Calculated properties

| Crystal | Symmetry | Case | Theory | Atomic volume [Å³/atom] |
|---|---|---|---|---|
| AgGeF3 | P21/c | - | DFT (r2SCAN) | 17 |
| MgGaAt5 | I-4 | - | r²SCAN+rVV10 | 40 |
| monoclinic MgMn₂N₂ | C2/m, No. 12 | - | DFT (r2SCAN) | 10 |
| orthorhombic Zr₂SiN₄ | P2₁2₁2₁, No. 19 | - | DFT (r2SCAN) | 12 |
| trigonal Ga₂Te | P3̄m1, No. 164 | - | r²SCAN+rVV10 | 28 |
| tetragonal Mn₅B₃ | I4/mcm, No. 140 | - | DFT (r2SCAN) | 9 |
| orthorhombic Ag₁₂GaI₄ | C222, No. 21 | non-spin-polarized | r²SCAN+rVV10 | 24 |
| InGe2 | P-3 | - | DFT (r2SCAN) | 25 |
| Ba3YN3 | R3m | - | DFT (r2SCAN) | 24 |
| orthorhombic La₂ZnNiS₅ | Pnma, No. 62 | - | r²SCAN+rVV10 | 22 |
| trigonal ZnTaN₂ | P3m1, No. 156 | - | DFT (r2SCAN) | 11 |
| trigonal Ba₃Sn₄Ge₂ | P3̄m1, No. 164 | - | DFT (r2SCAN) | 33 |